Simulation summary

Q: What does r2SCAN meta-GGA give for C4ScTa3 (Cmmm, No. 65)?
A: The bulk modulus is 296 GPa.

Task: estimate the r2SCAN+rVV10 result for Sn3Y5 (P63/mcm, No. 193).
Answer: bulk modulus 68 GPa

Q: What does r2SCAN meta-GGA give for O12OsY6 (R-3, No. 148)?
A: The bulk modulus is 154 GPa.

Task: estimate the r2SCAN+rVV10 result for Ag2Br6Os (R-3, No. 148).
Answer: bulk modulus 21 GPa

Task: estimate the r2SCAN+rVV10 result for As3Sb4 (R-3m, No. 166).
Answer: bulk modulus 42 GPa

Q: What does r2SCAN meta-GGA give for As7BiC8Ti16 (P-6m2, No. 187)?
A: The bulk modulus is 174 GPa.

Q: What does r2SCAN meta-GGA give for zinc-blende BP (F-43m, No. 216)?
A: The bulk modulus is 169 GPa.
Experiment gives BP (F-43m) a bulk modulus of 170 GPa (zincblende).

Task: estimate the r2SCAN+U result for Fe4HgMg3O48P16 (P2, No. 3).
Answer: bulk modulus 65 GPa